Computed values

[HSE06+D3] monoclinic SnBr3 (C2/m): volume = 43.8 Å³/atom
[r²SCAN+rVV10] trigonal Zr2S3Te (P3m1): min. optical phonon freq. at Γ (imag. as negative) = 26.25 cm^-1
[HSE06 hybrid DFT] zinc-blende GaSb, -2% biaxial strain in the (001) plane: volume = 28.2 Å³/atom
[GW (G0W0 from HSE06)] monoclinic AlGa4NPAs3 (Cm): theoretical band gap = 1.27 eV
[r2SCAN meta-GGA] tetragonal LaScTe (P4/nmm): phonon-induced electrical resistivity parallel to the basal plane at room temperature = 32.71 uOhm cm, ρph(300 K) along c = 57.72 uOhm cm, electron-phonon mass enhancement parameter λ = 0.242, electron mean free path at room temperature = 6.173 nm
[r2SCAN meta-GGA] CuGe2P3 (Imm2): density of states N(E) averaged over approximately EF ± 0.2 eV = 0.046 states/eV per atom
[GLLB-SC] Cd3ZnS2Se2 (P3m1): theoretical band gap = 1.72 eV
[MACE-MPA-0 (machine-learned potential)] tetragonal Zr4AgGa (I422): formation energy per atom = -0.20 eV/atom
[PET-MAD-S 1.6 (machine-learned potential)] orthorhombic Li2InCl3 (Immm): volume = 22.4 Å³/atom
[r2SCAN meta-GGA] SrPdAuSi2 (I-4m2), -2.4% uniaxial strain along [110]: cell parameter a = 4.347 angstrom, lattice parameter c = 10.04 angstrom, D_calc = 7.832 g cm⁻³, average nearest-neighbor distance = 2.634 angstrom, minimum distance from Pd to its nearest neighbors = 2.531 angstrom, first-shell Pd bond distance (max.) = 2.531 angstrom
[PET-OMat-S (machine-learned potential)] NbCo4Ag (F-43m): Hill shear modulus = 71.04 GPa, Young's modulus (Voigt–Reuss–Hill average) = 187.0 GPa, elastic constant C11 = 249.2 GPa, elastic constant C12 = 129.8 GPa, elastic constant C44 = 79.79 GPa, ν_VRH = 0.316
[HSE06 hybrid DFT] monoclinic NaFeTiS4 (Cm), at 2.5 GPa (remark: doubtful): theoretical band gap = 1.18 eV
[DFT (PBEsol)] monoclinic Ag3InGa2O6 (C2/m): incompressibility = 143 GPa
[DFT (PBEsol)] triclinic InB4PSbAs3 (P1): volume = 16.1 Å³/atom
[HSE06 hybrid DFT] monoclinic Pb2Cd2S3Te (Pm), +1.5% uniaxial strain along [010]: theoretical direct gap Eg,dir = 2.158 eV, elastic strain energy = 1.148 meV per atom, uniaxial normal stress (compression negative) = 0.530 GPa
[r2SCAN meta-GGA] trigonal InGa2Al3N6 (P3m1) (remark: without LO-TO splitting): highest optical phonon frequency at Γ = 839 cm^-1